Computed values

| Compound | Symmetry | Case | Method | Remark | Result |
|---|---|---|---|---|---|
| Ca4SiN4 | P2_1/c | point defect Vac_N, on the 4e position, fractional coordinates 0.4, 0.53, 0.6 | r²SCAN with HSE06 band edges | further charges may be stable | unpaired-electron count n_unp at a net charge of +3 0.00; unpaired-electron count n_unp at a net charge of +2 1; unpaired-electron count n_unp at a net charge of +1 0.00 |
| Ba2HfSe2S2 | I4/mmm | point defect K_Ba | r²SCAN+rVV10 with HSE06 band edges | further charges may be stable | unpaired-electron count n_unp at a net charge of 0 1; unpaired-electron count n_unp at a net charge of -1 0.00 |
| scheelite-type ZrSiO4 | - | point defect Zr_Si | r²SCAN with HSE06 band edges | - | unpaired-electron count n_unp at a net charge of +1 1; unpaired-electron count n_unp at a net charge of 0 0.00 |
| orthorhombic SiS2 | - | point defect P_Si | r²SCAN+rVV10 with HSE06 band edges | - | unpaired-electron count n_unp at a net charge of +1 0.00; unpaired-electron count n_unp at a net charge of 0 1; unpaired-electron count n_unp at a net charge of -1 0.00 |
| orthorhombic LaRhO3 | - | point defect Vac_Rh | r²SCAN with HSE06 band edges | further charges may be stable | unpaired-electron count n_unp at a net charge of -2 1; unpaired-electron count n_unp at a net charge of -3 0.00 |
| TbBi2O4Br | P4/mmm | Bi vacancy | r²SCAN with HSE06 band edges | further charges may be stable | unpaired-electron count n_unp at a net charge of +2 1; unpaired-electron count n_unp at a net charge of +1 2; unpaired-electron count n_unp at a net charge of -3 0.00 |
| La2MgTiO6 | P21/c | Ti vacancy | r²SCAN with HSE06 band edges | further charges may be stable | unpaired-electron count n_unp at a net charge of +3 1; unpaired-electron count n_unp at a net charge of +2 0.00; unpaired-electron count n_unp at a net charge of 0 0.00; unpaired-electron count n_unp at a net charge of -2 0.00; unpaired-electron count n_unp at a net charge of -3 1; unpaired-electron count n_unp at a net charge of -4 0.00 |
| InAs | - | point defect Nb_In | r²SCAN+rVV10 with HSE06 band edges | - | unpaired-electron count n_unp at a net charge of +2 0.00; unpaired-electron count n_unp at a net charge of +1 1; unpaired-electron count n_unp at a net charge of 0 2 |